Computed values

With r²SCAN, we obtain for the YNiGe(101) surface (Pnma) (remark: on (101), with the saddle 0.11 eV below the gas) a H₂ dissociation barrier starting from the gas-phase molecule at the r2SCAN level of 0 eV. Calculations on Sc5ZrCo4 (P4/mmm) with r²SCAN yield a density ρ of 5.11 g/cc, an energy above the convex hull of competing phases of -6 meV per atom, an E_coh per atom of 4.74 eV/atom and a D(EF) of 0.44 per eV per atom. Calculations on Cd₂Si₂As₃P (C2) with r²SCAN+rVV10 yield a mean atomic volume of 23.0 Å3/atom. Calculations on ZrGe₂O₆ (P-31m) with a fit to the RPA's screening (on r²SCAN's bands) yield a screening parameter μ of 1.49 Å⁻¹. Calculations on PbZn₁₁Ti₂₄O₆₀ (Imm2) with r²SCAN yield a formation energy per atom of -2.79 eV/atom. Calculations on AuZr23N12 (Pmm2) (no spin) with r²SCAN yield a mean atomic volume of 16.2 Å3/atom. With r²SCAN, we obtain for Ti₃TaAl₂C₂ (P3m1) a bulk modulus of 162 GPa. Calculations on Y₃CdO (Pm-3m) with r²SCAN+rVV10 yield a bulk modulus of 87 GPa.